PBEsol on HSE06 geometries gives the (V_O + V_O) complex in hexagonal La2O3 [P-3m1] (charge -2, spin 1, on the O site with 6 La at a mean 2.73 Å and the O site with 4 La at a mean 2.39 Å, about Cs symmetry, nucleus: La with 6 O at 2.35 to 2.77 Å, 3.74 Å from the atom with the most spin) (remark: hardly checked against measurements for such a metal; the orbital term is left out, and may be large; the isotropic part lacks core polarization) a ¹³⁹La Fermi contact hyperfine coupling of 45.9 MHz and an anisotropic ¹³⁹La hyperfine coupling constant b (A∥ = a + 2b) of 5.98 MHz.